Compound, Symmetry, Case, Functional, Remark, Result
ordered Ga0.25Al0.75P, No. 215, "In incorporated on the Al sublattice, ordered compound, μi set to the pure elements", rev-vdW-DF2 with HSE06 band edges, not checked against measurements, midgap formation energy 1.09 eV; thermodynamically stable charge state at EF = E_VBM + Eg/2 0.00 e
ordered Hf0.5Zr0.5O2, No. 4, "Pd incorporated on the Hf sublattice, ordered compound, μi set to the pure elements", r2SCAN with HSE06 band edges, not checked against measurements, midgap formation energy 10.36 eV; thermodynamically stable charge state at EF = E_VBM + Eg/2 -1 e
ordered AlSb0.125As0.875, No. 216, "Na incorporated on the Al sublattice, ordered alloy, 16e site, 4 As neighbours at a mean 2.48 Å, pure elements as reservoirs", HSE06 hybrid DFT, not checked against measurements, midgap formation energy 2.42 eV; thermodynamically stable charge state at EF = E_VBM + Eg/2 -2 e; ΔEf(q = -1) with the Fermi energy at the VBM 3.40 eV; ΔEf(q = -2) with the Fermi energy at the VBM 4.08 eV
MgZnSe2, P-4m2, "Pt on Zn's site, an ordered alloy, with the pure elements as reservoirs", HSE06 hybrid DFT, a hybrid suits this metal reservoir poorly; not checked against measurements, midgap formation energy 2.80 eV; thermodynamically stable charge state at EF = E_VBM + Eg/2 0.00 e; ΔEf(q = +1) with the Fermi energy at the VBM 2.12 eV; ΔEf(q = 0) with the Fermi energy at the VBM 2.80 eV; ΔEf(q = -1) with the Fermi energy at the VBM 4.59 eV; ΔEf(q = -2) with the Fermi energy at the VBM 7.14 eV
ordered In0.25Al0.75P, No. 215, "interstitial Mg atom, ordered compound, μi set to the pure elements", r2SCAN with HSE06 band edges, a lower state may be missing; not checked against measurements, midgap formation energy 1.04 eV; thermodynamically stable charge state at EF = E_VBM + Eg/2 2 e